{"compound": "Cs₃AgMg₂Br₈", "space_group": "No. 164", "method": "r2SCAN+rVV10", "field gradient Vzz (Ag) [×10²¹ V/m²]": -1.74, "field gradient's asymmetry (Ag)": 0.00, "field gradient Vzz (Mg) [×10²¹ V/m²]": -1.13, "field gradient's asymmetry (Mg)": 0.00, "quadrupole coupling size (Mg) [MHz]": 5.46, "highest NQR line (Mg) [MHz]": 1.64}
{"compound": "YPb₂", "space_group": "No. 63", "method": "DFT (r2SCAN)", "field gradient Vzz (Y) [×10²¹ V/m²]": 0.48, "field gradient's asymmetry (Y)": 0.32}
{"compound": "SrZnO2", "space_group": "Pnma", "method": "DFT (r2SCAN)", "field gradient Vzz (Sr) [×10²¹ V/m²]": 2.08, "field gradient's asymmetry (Sr)": 0.63, "quadrupole coupling size (Sr) [MHz]": 15.3, "highest NQR line (Sr) [MHz]": 2.47, "field gradient Vzz (Zn) [×10²¹ V/m²]": 4.38, "field gradient's asymmetry (Zn)": 0.09}
{"compound": "Sr2GeP2", "space_group": "P21/c", "method": "r2SCAN+rVV10", "field gradient Vzz (Ge) [×10²¹ V/m²]": 11.5, "field gradient's asymmetry (Ge)": 0.45, "quadrupole coupling size (Ge) [MHz]": 54.5, "highest NQR line (Ge) [MHz]": 8.92}